Relaxed structures from a DFT study of Fe on Ga's site at the perfect basal screw dislocation in GaN (P63mc)

They can include metastable forms and reference structures, such as a clean host or a free molecule. Learned potentials proposed many of the starting structures, and made any amorphous part.

The defect in the perfect supercell (FeGa287N288, charge -1, net moment 4 μB), relaxed in r2SCAN:
576
Lattice="16.5425 -15.5511 0 16.5425 15.5511 0 0 0 12.7345" pbc="T T T"
N 18.394 -13.521 0.001
Ga 14.711 -12.968 0
N 14.702 -11.008 0
N 20.233 -10.993 0
Ga 12.868 -10.374 0
Ga 18.381 -10.389 0
N 12.864 -8.418 0
N 18.381 -8.421 0
N 23.898 -8.417 0
Ga 9.188 -7.779 0
Ga 14.703 -7.782 0
Ga 20.218 -7.787 0
N 9.188 -5.827 0
N 14.703 -5.826 0
N 20.219 -5.828 0
N 25.734 -5.827 0
Ga 7.348 -5.185 0
Ga 12.865 -5.189 0
Ga 18.381 -5.193 0
Ga 23.897 -5.189 0
N 7.351 -3.234 0
N 12.866 -3.236 0
N 18.38 -3.238 0
N 23.894 -3.235 0
N 29.405 -3.236 0
Ga 3.678 -2.573 0
Ga 9.187 -2.595 0
Ga 14.704 -2.599 0
Ga 20.218 -2.6 0
Ga 25.733 -2.596 0
N 3.766 -0.656 -0.001
N 9.196 -0.642 0
N 14.706 -0.645 0
N 20.218 -0.646 0
N 25.729 -0.643 0
N 31.237 -0.643 0
Fe 1.849 -0.019 0
Ga 7.351 -0.006 0
Ga 12.867 -0.006 0
Ga 18.38 -0.008 0
Ga 23.893 -0.006 0
Ga 29.411 -0.005 0
N 12.868 1.947 0
N 18.381 1.945 0
N 23.893 1.948 0
N 7.357 1.95 0
N 29.407 1.95 0
Ga 3.672 2.591 0
Ga 9.191 2.586 0
Ga 14.705 2.585 0
Ga 20.218 2.585 0
Ga 25.732 2.587 0
N 9.194 4.541 0
N 14.706 4.537 0
N 20.218 4.537 0
N 25.73 4.54 0
Ga 7.354 5.178 0
Ga 12.868 5.178 0
Ga 18.381 5.177 0
Ga 23.893 5.179 0
N 12.867 7.129 0
N 18.381 7.127 0
N 23.893 7.131 0
Ga 9.192 7.771 0
Ga 14.705 7.769 0
Ga 20.217 7.772 0
N 14.703 9.716 0
N 20.218 9.72 0
Ga 12.869 10.364 0
Ga 18.381 10.373 0
N 18.381 12.316 0
Ga 14.707 12.957 0
N 15.622 -13.599 1.593
Ga 17.475 -12.97 1.578
N 11.944 -11.009 1.592
N 17.456 -10.997 1.6
Ga 15.624 -10.373 1.593
Ga 21.141 -10.371 1.592
N 10.107 -8.418 1.592
N 15.62 -8.415 1.592
N 21.141 -8.414 1.594
Ga 11.946 -7.781 1.592
Ga 17.462 -7.787 1.59
Ga 22.978 -7.781 1.592
N 6.433 -5.829 1.592
N 11.945 -5.827 1.592
N 17.461 -5.829 1.592
N 22.978 -5.826 1.592
Ga 10.107 -5.188 1.592
Ga 15.623 -5.192 1.592
Ga 21.138 -5.192 1.591
Ga 26.654 -5.188 1.592
N 4.597 -3.241 1.595
N 10.109 -3.235 1.592
N 15.623 -3.237 1.592
N 21.137 -3.237 1.592
N 26.65 -3.235 1.592
Ga 6.428 -2.59 1.592
Ga 11.946 -2.597 1.592
Ga 17.461 -2.6 1.591
Ga 22.976 -2.598 1.592
Ga 28.491 -2.595 1.592
N 6.455 -0.641 1.603
N 11.95 -0.644 1.592
N 17.462 -0.646 1.592
N 22.974 -0.644 1.592
N 28.483 -0.642 1.592
Ga 4.6 -0.006 1.584
Ga 10.11 -0.005 1.592
Ga 15.624 -0.007 1.592
Ga 21.137 -0.007 1.592
Ga 26.65 -0.004 1.591
Ga 32.17 -0.008 1.597
N 10.113 1.949 1.592
N 15.624 1.946 1.592
N 21.137 1.946 1.592
N 26.649 1.949 1.592
N 4.605 1.954 1.595
Ga 6.434 2.586 1.592
Ga 11.948 2.586 1.592
Ga 17.462 2.585 1.592
Ga 22.975 2.586 1.592
Ga 28.491 2.587 1.591
N 6.44 4.543 1.593
N 11.95 4.539 1.592
N 17.462 4.536 1.592
N 22.974 4.539 1.592
Ga 10.111 5.179 1.592
Ga 15.625 5.178 1.592
Ga 21.137 5.178 1.591
Ga 26.651 5.179 1.592
N 10.111 7.132 1.592
N 15.624 7.128 1.592
N 21.137 7.129 1.591
Ga 11.949 7.771 1.592
Ga 17.462 7.772 1.591
Ga 22.974 7.772 1.591
N 11.948 9.723 1.592
N 17.462 9.719 1.591
Ga 15.623 10.362 1.591
Ga 21.135 10.366 1.591
N 15.614 12.303 1.591
Ga 17.456 12.965 1.597
N 0.867 -0.675 1.651
N 18.381 -13.602 3.186
Ga 14.708 -12.967 3.18
N 14.7 -11.009 3.185
N 20.22 -11.008 3.184
Ga 12.866 -10.374 3.184
Ga 18.38 -10.373 3.183
N 12.864 -8.418 3.184
N 18.382 -8.415 3.186
N 23.898 -8.417 3.184
Ga 9.188 -7.78 3.183
Ga 14.703 -7.782 3.184
Ga 20.219 -7.781 3.184
N 9.189 -5.827 3.184
N 14.703 -5.827 3.184
N 20.219 -5.826 3.184
N 25.734 -5.827 3.184
Ga 7.349 -5.186 3.183
Ga 12.865 -5.19 3.184
Ga 18.38 -5.192 3.183
Ga 23.896 -5.189 3.184
N 7.353 -3.235 3.184
N 12.866 -3.236 3.183
N 18.38 -3.237 3.183
N 23.894 -3.235 3.184
N 29.405 -3.236 3.185
Ga 3.673 -2.593 3.18
Ga 9.188 -2.595 3.184
Ga 14.704 -2.599 3.183
Ga 20.218 -2.6 3.183
Ga 25.733 -2.596 3.184
N 3.677 -0.642 3.183
N 9.199 -0.643 3.187
N 14.706 -0.645 3.184
N 20.218 -0.646 3.183
N 25.729 -0.643 3.184
N 31.225 -0.642 3.193
Ga 1.825 -0.011 3.166
Ga 7.359 -0.003 3.187
Ga 12.867 -0.006 3.184
Ga 18.38 -0.008 3.183
Ga 23.893 -0.006 3.183
Ga 29.402 -0.004 3.187
N 12.869 1.947 3.184
N 18.381 1.945 3.183
N 23.893 1.948 3.184
N 7.359 1.952 3.186
N 29.404 1.951 3.184
Ga 3.674 2.582 3.178
Ga 9.193 2.588 3.184
Ga 14.706 2.586 3.184
Ga 20.218 2.586 3.183
Ga 25.732 2.587 3.183
N 9.195 4.542 3.184
N 14.706 4.538 3.184
N 20.218 4.538 3.184
N 25.73 4.541 3.184
Ga 7.354 5.178 3.184
Ga 12.868 5.178 3.184
Ga 18.38 5.178 3.183
Ga 23.893 5.179 3.183
N 12.868 7.13 3.184
N 18.38 7.128 3.184
N 23.893 7.131 3.184
Ga 9.192 7.771 3.184
Ga 14.706 7.77 3.184
Ga 20.218 7.77 3.183
N 14.704 9.72 3.185
N 20.22 9.718 3.184
Ga 12.869 10.364 3.184
Ga 18.381 10.363 3.183
N 18.384 12.305 3.188
Ga 14.705 12.96 3.18
N 15.622 -13.602 4.775
Ga 17.464 -12.968 4.771
N 11.944 -11.009 4.776
N 17.461 -11.01 4.777
Ga 15.624 -10.376 4.775
Ga 21.137 -10.375 4.774
N 10.107 -8.418 4.776
N 15.622 -8.419 4.776
N 21.14 -8.418 4.776
Ga 11.946 -7.781 4.775
Ga 17.462 -7.783 4.776
Ga 22.977 -7.782 4.775
N 6.432 -5.827 4.775
N 11.946 -5.827 4.776
N 17.461 -5.827 4.776
N 22.977 -5.827 4.775
Ga 10.107 -5.188 4.775
Ga 15.623 -5.191 4.776
Ga 21.138 -5.19 4.776
Ga 26.654 -5.188 4.776
N 4.596 -3.235 4.776
N 10.11 -3.235 4.776
N 15.623 -3.236 4.775
N 21.137 -3.236 4.776
N 26.65 -3.235 4.776
Ga 6.431 -2.594 4.774
Ga 11.947 -2.597 4.776
Ga 17.461 -2.6 4.775
Ga 22.976 -2.598 4.775
Ga 28.491 -2.595 4.775
N 0.92 -0.642 4.785
N 6.436 -0.641 4.776
N 11.951 -0.644 4.776
N 17.462 -0.646 4.775
N 22.973 -0.644 4.775
N 28.48 -0.642 4.779
Ga 4.591 -0.005 4.771
Ga 10.112 -0.004 4.777
Ga 15.624 -0.007 4.775
Ga 21.136 -0.007 4.775
Ga 26.648 -0.004 4.777
Ga 32.167 -0.008 4.772
N 10.114 1.949 4.776
N 15.625 1.946 4.775
N 21.136 1.947 4.775
N 26.648 1.95 4.776
N 4.597 1.951 4.775
Ga 6.432 2.587 4.775
Ga 11.949 2.587 4.776
Ga 17.462 2.585 4.775
Ga 22.975 2.586 4.775
Ga 28.49 2.587 4.775
N 6.436 4.542 4.776
N 11.95 4.54 4.776
N 17.462 4.537 4.775
N 22.974 4.539 4.775
Ga 10.112 5.179 4.776
Ga 15.625 5.178 4.775
Ga 21.137 5.178 4.775
Ga 26.65 5.179 4.776
N 10.112 7.133 4.776
N 15.624 7.129 4.776
N 21.137 7.13 4.776
Ga 11.95 7.772 4.775
Ga 17.462 7.771 4.775
Ga 22.974 7.772 4.775
N 11.948 9.724 4.776
N 17.461 9.72 4.776
Ga 15.625 10.366 4.774
Ga 21.135 10.366 4.774
N 15.623 12.316 4.774
Ga 17.465 12.96 4.772
N 18.381 -13.599 6.367
Ga 14.707 -12.967 6.367
N 14.702 -11.011 6.367
N 20.22 -11.009 6.367
Ga 12.866 -10.374 6.367
Ga 18.38 -10.376 6.367
N 12.864 -8.419 6.367
N 18.381 -8.419 6.367
N 23.897 -8.418 6.367
Ga 9.188 -7.78 6.367
Ga 14.704 -7.783 6.367
Ga 20.219 -7.783 6.367
N 9.189 -5.827 6.367
N 14.703 -5.828 6.367
N 20.219 -5.827 6.367
N 25.734 -5.827 6.367
Ga 7.349 -5.186 6.367
Ga 12.865 -5.19 6.367
Ga 18.38 -5.191 6.367
Ga 23.896 -5.189 6.367
N 7.353 -3.234 6.367
N 12.867 -3.236 6.367
N 18.381 -3.236 6.367
N 23.894 -3.236 6.367
N 29.408 -3.235 6.367
Ga 3.674 -2.593 6.367
Ga 9.189 -2.595 6.367
Ga 14.704 -2.599 6.367
Ga 20.218 -2.599 6.367
Ga 25.732 -2.596 6.367
N 3.679 -0.641 6.367
N 9.193 -0.642 6.367
N 14.707 -0.645 6.367
N 20.218 -0.645 6.367
N 25.726 -0.643 6.367
N 31.243 -0.642 6.367
Ga 1.837 -0.004 6.367
Ga 7.35 -0.004 6.367
Ga 12.869 -0.006 6.367
Ga 18.38 -0.007 6.367
Ga 23.892 -0.005 6.367
Ga 29.409 -0.005 6.367
N 12.87 1.948 6.367
N 18.381 1.946 6.367
N 23.892 1.948 6.367
N 29.406 1.95 6.367
N 7.355 1.951 6.367
Ga 3.676 2.585 6.367
Ga 9.191 2.587 6.367
Ga 14.706 2.586 6.367
Ga 20.218 2.585 6.367
Ga 25.731 2.588 6.367
N 9.193 4.541 6.367
N 14.706 4.538 6.367
N 20.218 4.537 6.367
N 25.73 4.541 6.367
Ga 7.353 5.178 6.367
Ga 12.869 5.179 6.367
Ga 18.381 5.178 6.367
Ga 23.893 5.18 6.367
N 12.868 7.131 6.367
N 18.381 7.129 6.367
N 23.893 7.132 6.367
Ga 9.192 7.771 6.367
Ga 14.707 7.773 6.367
Ga 20.218 7.772 6.367
N 14.705 9.723 6.367
N 20.218 9.723 6.367
Ga 12.869 10.365 6.367
Ga 18.38 10.366 6.367
N 18.38 12.315 6.367
Ga 14.708 12.958 6.367
N 0.92 -0.642 7.95
N 15.622 -13.602 7.959
Ga 17.464 -12.968 7.963
N 11.944 -11.009 7.958
N 17.461 -11.01 7.958
Ga 15.624 -10.376 7.96
Ga 21.137 -10.375 7.96
N 10.107 -8.418 7.959
N 15.622 -8.419 7.959
N 21.14 -8.418 7.958
Ga 11.946 -7.781 7.959
Ga 17.462 -7.783 7.959
Ga 22.977 -7.782 7.959
N 6.432 -5.827 7.959
N 11.946 -5.827 7.959
N 17.461 -5.827 7.959
N 22.977 -5.827 7.959
Ga 10.107 -5.188 7.959
Ga 15.623 -5.191 7.959
Ga 21.138 -5.19 7.959
Ga 26.654 -5.188 7.959
N 4.596 -3.235 7.958
N 10.11 -3.235 7.958
N 15.623 -3.236 7.959
N 21.137 -3.236 7.959
N 26.65 -3.235 7.958
Ga 6.431 -2.594 7.96
Ga 11.947 -2.597 7.959
Ga 17.461 -2.599 7.959
Ga 22.976 -2.598 7.959
Ga 28.491 -2.595 7.959
N 6.436 -0.641 7.958
N 11.952 -0.644 7.958
N 17.462 -0.646 7.959
N 22.973 -0.644 7.959
N 28.48 -0.642 7.956
Ga 4.591 -0.005 7.963
Ga 10.113 -0.004 7.957
Ga 15.624 -0.007 7.959
Ga 21.136 -0.007 7.959
Ga 26.648 -0.004 7.958
Ga 32.168 -0.009 7.963
N 10.114 1.949 7.958
N 15.625 1.946 7.959
N 21.136 1.947 7.959
N 26.648 1.95 7.958
N 4.597 1.951 7.959
Ga 6.432 2.587 7.959
Ga 11.949 2.587 7.958
Ga 17.462 2.585 7.959
Ga 22.975 2.586 7.959
Ga 28.49 2.587 7.959
N 6.436 4.542 7.959
N 11.95 4.54 7.958
N 17.462 4.537 7.959
N 22.974 4.539 7.959
Ga 10.112 5.179 7.958
Ga 15.625 5.178 7.959
Ga 21.137 5.178 7.959
Ga 26.65 5.179 7.959
N 10.112 7.133 7.959
N 15.624 7.129 7.958
N 21.137 7.129 7.958
Ga 11.95 7.772 7.959
Ga 17.462 7.771 7.959
Ga 22.974 7.772 7.959
N 11.948 9.724 7.958
N 17.461 9.72 7.958
Ga 15.625 10.366 7.96
Ga 21.135 10.366 7.96
N 15.623 12.316 7.96
Ga 17.465 12.96 7.962
N 18.381 -13.602 9.549
N 14.7 -11.009 9.55
N 18.382 -8.415 9.549
N 7.354 -3.235 9.55
N 29.406 -3.236 9.55
N 9.2 -0.643 9.547
N 31.225 -0.642 9.542
Ga 7.359 -0.003 9.547
Ga 29.403 -0.004 9.548
N 7.359 1.952 9.548
Ga 9.193 2.588 9.55
N 9.195 4.542 9.55
N 14.704 9.72 9.549
N 18.384 12.304 9.546
Ga 14.708 -12.967 9.555
N 20.22 -11.008 9.551
Ga 12.866 -10.374 9.551
Ga 18.38 -10.373 9.552
N 12.864 -8.418 9.55
N 23.898 -8.417 9.55
Ga 9.188 -7.78 9.551
Ga 14.704 -7.782 9.551
Ga 20.219 -7.782 9.55
N 9.189 -5.827 9.551
N 14.703 -5.827 9.55
N 20.219 -5.826 9.55
N 25.734 -5.827 9.551
Ga 7.349 -5.186 9.551
Ga 12.865 -5.19 9.551
Ga 18.38 -5.192 9.551
Ga 23.896 -5.189 9.551
N 12.866 -3.236 9.551
N 18.38 -3.237 9.551
N 23.894 -3.235 9.55
Ga 3.673 -2.593 9.554
Ga 9.188 -2.595 9.55
Ga 14.704 -2.599 9.551
Ga 20.218 -2.6 9.551
Ga 25.733 -2.596 9.551
N 3.677 -0.642 9.55
N 14.706 -0.645 9.551
N 20.218 -0.646 9.551
N 25.729 -0.643 9.551
Ga 1.826 -0.012 9.568
Ga 12.867 -0.006 9.55
Ga 18.38 -0.008 9.551
Ga 23.893 -0.006 9.551
N 12.869 1.947 9.55
N 18.381 1.945 9.551
N 23.893 1.948 9.551
N 29.405 1.951 9.55
Ga 3.674 2.582 9.556
Ga 14.706 2.586 9.551
Ga 20.218 2.586 9.551
Ga 25.732 2.587 9.551
N 14.706 4.538 9.55
N 20.218 4.537 9.551
N 25.73 4.541 9.551
Ga 7.354 5.178 9.55
Ga 12.868 5.178 9.551
Ga 18.38 5.178 9.551
Ga 23.893 5.179 9.551
N 12.868 7.13 9.551
N 18.38 7.128 9.551
N 23.893 7.131 9.55
Ga 9.192 7.771 9.55
Ga 14.706 7.77 9.55
Ga 20.218 7.77 9.551
N 20.22 9.718 9.55
Ga 12.869 10.364 9.551
Ga 18.381 10.363 9.551
Ga 14.705 12.96 9.554
N 15.623 -13.599 11.142
N 11.944 -11.009 11.143
N 17.456 -10.997 11.135
Ga 15.624 -10.374 11.142
Ga 21.141 -10.371 11.142
N 10.107 -8.418 11.143
N 15.62 -8.415 11.142
N 21.141 -8.414 11.14
Ga 11.946 -7.781 11.143
Ga 17.462 -7.787 11.144
Ga 22.978 -7.781 11.142
N 6.433 -5.829 11.143
N 11.945 -5.827 11.143
N 17.461 -5.829 11.143
N 22.978 -5.826 11.143
Ga 10.107 -5.188 11.143
Ga 15.623 -5.192 11.143
Ga 21.138 -5.192 11.143
Ga 26.654 -5.188 11.143
N 4.597 -3.241 11.139
N 10.109 -3.235 11.142
N 15.623 -3.237 11.143
N 21.137 -3.237 11.143
N 26.65 -3.235 11.142
Ga 6.428 -2.59 11.142
Ga 11.946 -2.597 11.143
Ga 17.461 -2.6 11.143
Ga 22.976 -2.598 11.143
Ga 28.491 -2.595 11.143
N 0.868 -0.676 11.084
N 6.455 -0.641 11.131
N 11.95 -0.644 11.142
N 17.462 -0.646 11.143
N 22.974 -0.644 11.143
N 28.483 -0.642 11.142
Ga 4.601 -0.005 11.149
Ga 10.11 -0.005 11.142
Ga 15.624 -0.007 11.143
Ga 21.137 -0.007 11.143
Ga 26.65 -0.005 11.143
Ga 32.171 -0.009 11.138
N 10.113 1.949 11.142
N 15.624 1.946 11.143
N 21.137 1.946 11.143
N 26.649 1.949 11.143
N 4.605 1.955 11.14
Ga 6.434 2.587 11.142
Ga 11.948 2.586 11.142
Ga 17.462 2.585 11.143
Ga 22.975 2.586 11.143
Ga 28.491 2.587 11.143
N 6.44 4.544 11.141
N 11.95 4.539 11.142
N 17.462 4.536 11.143
N 22.974 4.539 11.143
Ga 10.111 5.179 11.143
Ga 15.625 5.178 11.142
Ga 21.137 5.178 11.143
Ga 26.651 5.179 11.143
N 10.111 7.132 11.142
N 15.624 7.128 11.142
N 21.137 7.129 11.143
Ga 11.949 7.771 11.143
Ga 17.462 7.772 11.143
Ga 22.974 7.772 11.143
N 11.948 9.723 11.142
N 17.462 9.719 11.143
Ga 15.623 10.361 11.143
Ga 21.135 10.366 11.143
N 15.613 12.303 11.143
Ga 17.456 12.964 11.137
Ga 17.475 -12.97 11.157
